Simulation summary

A Ga atom (bonded to 4 O; 3.12 Å from the defect) at an O vacancy holding one H (charge +1; as H on metal; the missing O was bonded to 1 In and 2 Ga; nearest metals Ga at 1.8 Å, In at 2.1 Å, Ga at 2.8 Å, Ga at 3.2 Å and Ga at 3.2 Å) in amorphous 1:3:2 indium-gallium-zinc oxide was studied in HSE06 on r2SCAN geometries (remark: such values missed their lab check; a learned potential made the glass), where its ⁷¹Ga quadrupolar coupling constant C_Q equals 17.9 MHz.
A Ga atom (neighbours O at 1.82, 1.87 and 1.88 Å; H at 1.53 Å; nearest metal Ga at 3.02 Å; 1.53 Å from the defect) at an O vacancy holding one H (charge -1; as H on metal; the missing O was bonded to 1 In and 2 Ga; nearest metals Ga at 1.6 Å, In at 1.6 Å, Ga at 2.2 Å, In at 3.1 Å and Ga at 3.6 Å) in InGaZnO4 (amorphous, quench rate = 3 K/ps) was studied in HSE06 on r2SCAN geometries (remark: such values missed their lab check; a learned potential made the glass; metals trap two of the electrons, and in HSE06 such forms are almost never as stable as charge +1), where its ⁷¹Ga quadrupolar coupling constant C_Q equals 19.2 MHz and its EFG asymmetry parameter η equals 0.86.
Within HSE06 on r2SCAN geometries, a Ga atom (bonded to 4 O at 1.84 to 1.87 Å) in amorphous oxide of In and Ga in the atomic ratio 1:5 (no defects, quench #1) (remark: such values missed their lab check; a learned potential made the glass) is found to have a ⁷¹Ga quadrupolar coupling constant C_Q of -19.3 MHz.
A Ga atom (bonded to 4 O at 1.81 to 1.89 Å) in amorphous 1:1:2 indium-gallium-zinc oxide (no defects, quench #4) was studied in LAK on r2SCAN geometries (remark: such values missed their lab check; a learned potential made the glass), where its ⁷¹Ga quadrupolar coupling constant C_Q equals 20.4 MHz.
A Ga atom (with a share of the trapped electrons; neighbours O at 1.84, 1.89 and 1.92 Å; nearest metal In at 2.57 Å; 2.71 Å from the defect) at interstitial H (charge -1; as a hydroxyl; nearest metals In at 2.6 Å, Ga at 2.7 Å, In at 2.7 Å, In at 3.1 Å and Zn at 3.2 Å) in amorphous 10:1:1 indium-gallium-zinc oxide was studied in LAK on r2SCAN geometries (remark: such values missed their lab check; a learned potential made the glass; metals trap two of the electrons, and in HSE06 such forms are almost never as stable as charge +1; includes a lasting rearrangement of the glass), where its ⁷¹Ga quadrupolar coupling constant C_Q equals -20.1 MHz and its EFG asymmetry parameter η equals 0.61.
Within HSE06 on r2SCAN geometries, a Ga atom (bonded to 4 O; 3.56 Å from the defect) at interstitial H (charge -1; as a hydroxyl; nearest metals Ga at 2.4 Å, In at 2.6 Å, Ga at 2.9 Å, Ga at 3.0 Å and Ga at 3.1 Å) in amorphous oxide of In and Ga in the atomic ratio 1:1 (remark: such values missed their lab check; a learned potential made the glass; metals trap two of the electrons, and in HSE06 such forms are almost never as stable as charge +1; includes a lasting rearrangement of the glass) is found to have a ⁷¹Ga quadrupolar coupling constant C_Q of 16.7 MHz.
Within LAK on r2SCAN geometries, a Ga atom (bonded to 4 O; 2.91 Å from the defect) at interstitial H (charge -1; as H on metal; nearest metals Ga at 1.5 Å, Ga at 2.9 Å, Ga at 2.9 Å, Ga at 3.0 Å and Ga at 3.0 Å) in amorphous-phase Ga2O3 (remark: such values missed their lab check; a learned potential made the glass; usually not the lowest form at this charge; includes a lasting rearrangement of the glass) is found to have a ⁷¹Ga quadrupolar coupling constant C_Q of -17.2 MHz.
Within LAK on r2SCAN geometries, a Ga atom (bonded to 5 O; 2.41 Å from the defect) at interstitial H (charge +1; as a hydroxyl; nearest metals Ga at 2.4 Å, Ga at 2.5 Å, In at 2.6 Å, In at 2.9 Å and In at 3.1 Å) in amorphous oxide of In and Ga in the atomic ratio 1:2 (remark: such values missed their lab check; a learned potential made the glass) is found to have a ⁷¹Ga quadrupolar coupling constant C_Q of 9.7 MHz.
A Ga atom (bonded to 4 O at 1.83 to 1.88 Å) in amorphous 3:1:2 indium-gallium-zinc oxide (no defects, quench #4) was studied in LAK on r2SCAN geometries (remark: such values missed their lab check; a learned potential made the glass), where its ⁷¹Ga quadrupolar coupling constant C_Q equals 15.3 MHz.
Within HSE06 on r2SCAN geometries, a Ga atom (bonded to 5 O at 1.82 to 2.09 Å) in amorphous 1:3:6 indium-gallium-zinc oxide (no defects, quench #2) (remark: such values missed their lab check; a learned potential made the glass) is found to have a ⁷¹Ga quadrupolar coupling constant C_Q of -23.5 MHz.